Calculated properties

With transition-state theory on rev-vdW-DF2//r²SCAN+rVV10, we obtain for the reaction O-[C3H9Si]* + Ru(EtCp)2 → O-Ru(EtCp)* + [C3H9Si]EtCp (Ru(EtCp)2 = bis(ethylcyclopentadienyl)ruthenium) at a full inhibitor layer of (dimethylamino)trimethylsilane (bound by SiMe3(NMe2) + H* → SiC3H9* + C2H7N; 3.3 per nm²), less one molecule per cell, on Si0.5Ge0.5(100), with OH on each dimer's Si and H on its Ge, on alternate sides of the row (1.22 nm² cell, gas at 10 Pa) (remark: not checked against measurements; from a constrained structure, not a true saddle; one random arrangement of the alloy; the final products' energy is unknown; with estimated vibrations) a log10 of the net rate per site in s⁻¹ at 150 °C, ignoring competing reactions of -54.4, a log10 of the net rate per site in s⁻¹ at 250 °C, ignoring competing reactions of -44.4 and a log10 of the net rate per site in s⁻¹ at 350 °C, ignoring competing reactions of -37.6.
Calculations on H2O adsorbed on a full inhibitor layer of trimethoxy(propyl)silane (bound by Si(nPr)(OMe)3 + H* → SiC5H13O2* + CH4O; 1.8 per nm²) on O-covered TiN(111) (1 ML O in the sites the next N layer would occupy), 1/3 of the O carrying H (A = 1.62 nm² per cell) with r²SCAN+rVV10 (remark: this method missed its lab check on layers' densities and losses) yield a ΔE_ads for the molecularly adsorbed state (negative = stable) of -0.69 eV.